DFT results

formula & case & functional & remark & E_f (q = -2) [eV] & E_f (q = -3) [eV] \\
\hline
near-interface indium vacancy in the Al2O3/As-terminated In0.5Ga0.5As(001) stack & 2.3 Å into the In0.5Ga0.5As from interface 2, the lower As-terminated (001) face of In0.5Ga0.5As against Al2O3, at a site bonded to 4 As, Fermi level at the VBM of In0.5Ga0.5As, against tetragonal In & DFT-r2SCAN & one site in one model; includes a wider rearrangement of the stack; not checked against measurements & 3.62 & 4.58 \\